Task: estimate the DFT (PBEsol) result for the (100) surface of TmVO4 [I41/amd] (7.1 Å film).
Answer: surface energy 0.5 J/m²